| crystal | space group | method | computed minimum direct band gap [eV] |
|---|---|---|---|
| Rb3NaMn2Br8 | P-3m1 | r2SCAN+U+rVV10 | 4.10 |